Calculated properties

formula	symmetry	system	functional	remark	result	measured
CaO₆Sr₂W	P2₁/c, #14	-	r²SCAN	-	Wulff-shape surface energy Σγ_hkl A_hkl/ΣA_hkl 1.16 J/m^2; area fraction of the dominant facet family in the Wulff shape 21 %; Wulff shape flatness 1.01; elongation of the crystal's equilibrium form 1.04; sphericity of the Wulff shape 0.95; energy of formation for a particle 5 nanometres in size -2.932 eV atom⁻¹	-
SnV2Br6	P-1	-	r2SCAN+rVV10	-	Wulff-shape surface energy Σγ_hkl A_hkl/ΣA_hkl 0.22 J/m^2; area fraction of the dominant facet family in the Wulff shape 42 %; Wulff shape flatness 1.73; elongation of the crystal's equilibrium form 1.82; energy of formation for a particle 5 nanometres in size -0.990 eV atom⁻¹	-
Pb₂S₃Tl₂	R3̄m, #166	-	r2SCAN+rVV10	-	Wulff-shape surface energy Σγ_hkl A_hkl/ΣA_hkl 0.29 J/m^2; area fraction of the dominant facet family in the Wulff shape 38 %; Wulff shape flatness 1.78; elongation of the crystal's equilibrium form 1; sphericity of the Wulff shape 0.84; energy of formation for a particle 5 nanometres in size -0.489 eV atom⁻¹	-
Li12CH16	I-43m	face: (1 0 0)	r²SCAN	-	Wulff-shape surface energy Σγ_hkl A_hkl/ΣA_hkl 0.16 J/m^2; area fraction of the dominant facet family in the Wulff shape 100 %; Wulff shape flatness 1; elongation of the crystal's equilibrium form 1; energy of formation for a particle 5 nanometres in size -0.323 eV atom⁻¹	-
Al₂O₁₃V₄	C2/m, #12	-	r²SCAN	-	Wulff-shape surface energy Σγ_hkl A_hkl/ΣA_hkl 0.28 J/m^2; area fraction of the dominant facet family in the Wulff shape 70 %; Wulff shape flatness 4.26; elongation of the crystal's equilibrium form 1.12; sphericity of the Wulff shape 0.62; energy of formation for a particle 5 nanometres in size -2.655 eV atom⁻¹	-
CsMo₃RbSb₃Se₃Tc₃	P2₁/m, #11	-	r2SCAN+rVV10	-	Wulff-shape surface energy Σγ_hkl A_hkl/ΣA_hkl 0.37 J/m^2; area fraction of the dominant facet family in the Wulff shape 29 %; Wulff shape flatness 1.01; elongation of the crystal's equilibrium form 3.67; sphericity of the Wulff shape 0.76; energy of formation for a particle 5 nanometres in size -0.370 eV atom⁻¹	-
AlNaS₂	P4̄m2, #115	face: (0 0 1)	r2SCAN+rVV10	-	Wulff-shape surface energy Σγ_hkl A_hkl/ΣA_hkl 0.49 J/m^2; Wulff shape flatness 1.11; elongation of the crystal's equilibrium form 1; sphericity of the Wulff shape 0.90; energy of formation for a particle 5 nanometres in size -1.250 eV atom⁻¹; {001} Wulff area fraction 30 %	-
La4Co3Si3	Amm2	-	r²SCAN	-	Wulff-shape surface energy Σγ_hkl A_hkl/ΣA_hkl 0.75 J/m^2; area fraction of the dominant facet family in the Wulff shape 53 %; Wulff shape flatness 2.42; elongation of the crystal's equilibrium form 1.01; sphericity of the Wulff shape 0.80; energy of formation for a particle 5 nanometres in size -0.370 eV atom⁻¹	-
CdO₄Os	Cmmm, #65	-	r²SCAN	with most of the surface rearranged	Wulff-shape surface energy Σγ_hkl A_hkl/ΣA_hkl 0.73 J/m^2; area fraction of the dominant facet family in the Wulff shape 58 %; Wulff shape flatness 1.17; elongation of the crystal's equilibrium form 1.01; sphericity of the Wulff shape 0.92; energy of formation for a particle 5 nanometres in size -1.066 eV atom⁻¹	-
MoO3	Fdd2	-	r²SCAN	-	Wulff-shape surface energy Σγ_hkl A_hkl/ΣA_hkl 0.13 J/m^2; area fraction of the dominant facet family in the Wulff shape 50 %; Wulff shape flatness 1.93	-
rock-salt CdS	Fm3̄m, #225	-	r2SCAN+rVV10	-	Wulff-shape surface energy Σγ_hkl A_hkl/ΣA_hkl 0.58 J/m^2; area fraction of the dominant facet family in the Wulff shape 78 %; Wulff shape flatness 1; elongation of the crystal's equilibrium form 1; energy of formation for a particle 5 nanometres in size -0.647 eV atom⁻¹	-
Ca₅NaNb₆O₁₉	P2₁, #4	-	r²SCAN	with most of the surface rearranged	Wulff-shape surface energy Σγ_hkl A_hkl/ΣA_hkl 0.80 J/m^2; area fraction of the dominant facet family in the Wulff shape 53 %; Wulff shape flatness 2.33; elongation of the crystal's equilibrium form 1.08; energy of formation for a particle 5 nanometres in size -2.958 eV atom⁻¹	-
La₅N₂O₁₄Y	P1̄, #2	-	r²SCAN	-	Wulff-shape surface energy Σγ_hkl A_hkl/ΣA_hkl 0.36 J/m^2; area fraction of the dominant facet family in the Wulff shape 39 %; Wulff shape flatness 1.15; elongation of the crystal's equilibrium form 1.7; sphericity of the Wulff shape 0.81; energy of formation for a particle 5 nanometres in size -2.614 eV atom⁻¹	-
CoO₂	P4₂/mnm, #136	face: (0 0 1)	r²SCAN	-	Wulff-shape surface energy Σγ_hkl A_hkl/ΣA_hkl 1.43 J/m^2; area fraction of the dominant facet family in the Wulff shape 52 %; Wulff shape flatness 1; elongation of the crystal's equilibrium form 1.29; sphericity of the Wulff shape 0.90; energy of formation for a particle 5 nanometres in size -1.015 eV atom⁻¹	-
HfNY	R3̄m, #166	-	r²SCAN	-	Wulff-shape surface energy Σγ_hkl A_hkl/ΣA_hkl 1.30 J/m^2; Wulff shape flatness 1.24; elongation of the crystal's equilibrium form 1; sphericity of the Wulff shape 0.89; energy of formation for a particle 5 nanometres in size -1.057 eV atom⁻¹	-
O₉V₅	C2/c, #15	-	r²SCAN	-	Wulff-shape surface energy Σγ_hkl A_hkl/ΣA_hkl 1.00 J/m^2; area fraction of the dominant facet family in the Wulff shape 31 %; Wulff shape flatness 1.1; elongation of the crystal's equilibrium form 1.02; sphericity of the Wulff shape 0.93; energy of formation for a particle 5 nanometres in size -2.548 eV atom⁻¹	-
Al₂N₃Sn₂Ti₆	R3̄m, #166	-	r²SCAN	-	Wulff-shape surface energy Σγ_hkl A_hkl/ΣA_hkl 0.54 J/m^2; area fraction of the dominant facet family in the Wulff shape 71 %; Wulff shape flatness 4.62; elongation of the crystal's equilibrium form 1; energy of formation for a particle 5 nanometres in size -0.999 eV atom⁻¹	-
BaCdMg₃Te₅	P2₁3, #198	-	r2SCAN+rVV10	with most of the surface rearranged	Wulff-shape surface energy Σγ_hkl A_hkl/ΣA_hkl 0.42 J/m^2; Wulff shape flatness 1; elongation of the crystal's equilibrium form 1; energy of formation for a particle 5 nanometres in size -0.974 eV atom⁻¹	-
Al₂LiNZr₃	Fd3̄m, #227	-	r²SCAN	-	Wulff-shape surface energy Σγ_hkl A_hkl/ΣA_hkl 1.64 J/m^2; area fraction of the dominant facet family in the Wulff shape 60 %; Wulff shape flatness 1; elongation of the crystal's equilibrium form 1; sphericity of the Wulff shape 0.95; energy of formation for a particle 5 nanometres in size -0.617 eV atom⁻¹	-
KO₂Sc	R3̄m, #166	-	r²SCAN	-	Wulff-shape surface energy Σγ_hkl A_hkl/ΣA_hkl 0.64 J/m^2; area fraction of the dominant facet family in the Wulff shape 92 %; Wulff shape flatness 1; elongation of the crystal's equilibrium form 1.09; sphericity of the Wulff shape 0.83; energy of formation for a particle 5 nanometres in size -2.946 eV atom⁻¹	-
Sb₂Te₃	C2/m, #12	-	r2SCAN+D4	-	Wulff-shape surface energy Σγ_hkl A_hkl/ΣA_hkl 0.26 J/m^2; area fraction of the dominant facet family in the Wulff shape 33 %; Wulff shape flatness 1.58; elongation of the crystal's equilibrium form 1.29; sphericity of the Wulff shape 0.87; energy of formation for a particle 5 nanometres in size -0.052 eV atom⁻¹	-
Zr	Cmcm, #63	-	r²SCAN	-	Wulff-shape surface energy Σγ_hkl A_hkl/ΣA_hkl 1.70 J/m^2; area fraction of the dominant facet family in the Wulff shape 18 %; Wulff shape flatness 1; elongation of the crystal's equilibrium form 1.02; sphericity of the Wulff shape 0.96; energy of formation for a particle 5 nanometres in size 0.357 eV atom⁻¹	Zr (α (hcp), P63/mmc): mean surface energy = 1.9 J/m²
Hf4Ta4GeSi8As3SeS3	P4mm	-	r²SCAN	-	Wulff-shape surface energy Σγ_hkl A_hkl/ΣA_hkl 0.62 J/m^2; area fraction of the dominant facet family in the Wulff shape 74 %; Wulff shape flatness 5.8; elongation of the crystal's equilibrium form 1; sphericity of the Wulff shape 0.58; energy of formation for a particle 5 nanometres in size -0.717 eV atom⁻¹	-
inverse spinel Al₂MgO₄	P4₁22, #91	-	r²SCAN	-	Wulff-shape surface energy Σγ_hkl A_hkl/ΣA_hkl 1.65 J/m^2; area fraction of the dominant facet family in the Wulff shape 61 %; Wulff shape flatness 1; elongation of the crystal's equilibrium form 1.2; sphericity of the Wulff shape 0.86; energy of formation for a particle 5 nanometres in size -3.102 eV atom⁻¹	Al2MgO4 (spinel, Fd-3m): mean surface energy = 1.8 J/m² (surface enthalpy, derived indirectly, oxide melt solution calorimetry)